Crystal; Symmetry; Case; Method; Remark; Formation enthalpy [eV]
Ga7AlAs7Sb; R3m, rhombohedral; neutral missing gallium atom (VGa) (site 2 of 7), 48-atom cell, μi = μi(pure element); PET-OMat-S+D3(BJ) (machine-learned potential); -; 1.1
Ti3In; Fm-3m; neutral In-on-Ti antisite (next to 4 In and 4 Ti), 32-atom cell, Ti-rich; BEEF-vdW; doubtful: it includes the strain energy of another functional's geometry; 0.6
Sr2Bi3; Pnna, orthorhombic; neutral missing strontium atom (VSr) (site 2 of 2), 40-atom supercell, Bi-rich conditions; r2SCAN; doubtful; 0.8
HfZrTi2Si8; Pm; neutral Ti vacancy (site 2 of 2), 24-atom cell, from the pure elements; SevenNet-0 (machine-learned potential); -; 2.9
SrPt5; P6/mmm, hexagonal; neutral argon in an interstitial position (Ar_{i}), 36-atom supercell, Sr-rich conditions; rMS-RPBEl; doubtful: it includes the strain energy of another functional's geometry; 4.9
Pb3SnS3Se; Cm, monoclinic; neutral selenium-on-tin antisite (SeSn) (next to 3 S and 3 Se), 48-atom cell, μi = μi(pure element); HSE06; doubtful: it includes the strain energy of another functional's geometry; 1.6
La8Ir3PdAu4; R-3m, rhombohedral; neutral palladium-on-gold antisite (PdAu) (site 1 of 2), 32-atom cell, μi = μi(pure element); vdW-DF-C09; doubtful: it includes the strain energy of another functional's geometry; 0.1
ScRhNi4; F-43m, cubic; neutral scandium-on-rhodium antisite (ScRh), 24-atom cell, μi = μi(pure element); TPSS; doubtful: it includes the strain energy of another functional's geometry; -1.6
Ca2SnGeSe4; P2/m; neutral Li interstitial, 32-atom cell, from the pure elements; LDA; doubtful: it includes the strain energy of another functional's geometry; -0.3
MoFe4Pt; F-43m, cubic; neutral iron-on-platinum antisite (FePt), 24-atom cell, μi = μi(pure element); r2SCAN+rVV10; doubtful; 1.3
HfTa4VC4; R-3m, rhombohedral; neutral missing tantalum atom (Va_{Ta}) (site 1 of 2), 40-atom cell, μi = μi(pure element); r2SCAN; -; 5.8
Ga5Al7; C2/m, monoclinic; neutral missing aluminum atom (VAl) (next to 8 Al and 4 Ga), 36-atom supercell, Al-rich conditions; HSE06; doubtful: it includes the strain energy of another functional's geometry; 0.0